1. monoclinic Al2 Be1 N4 Si1 (Pc), temperature: 300: HSE06 lattice thermal cond. κ_latt ∥ c (T = 300 K, HSE06, Boltzmann eq.) 127.32 W/(m K)